Computed values

[r²SCAN+rVV10] Y3Te2Se2 in C2/m, no. 12: E_form = -1.95 eV/atom
[r²SCAN] BaAu2SiS3Se in P1, no. 1, P1 ordering, 40% unlike pairs: E_form = -0.97 eV/atom
[RPA@PBEsol] Co7Sn in Fm-3m, no. 225 (remark: doubtful: it includes the strain energy of another functional's geometry): E_form = 0.10 eV/atom
[r²SCAN+rVV10] CrNiF6 in R-3: E_form = -2.61 eV/atom